Formula & Space group & Theory & Computed Kane energy of the transition across the least direct gap [eV] \\
\hline
BaSi$_2$Se$_5$ & Pnma, no. 62 & r²SCAN+rVV10 & 0.00 \\
Sr4Al6O12Te & I-43m & r²SCAN & 3.05 \\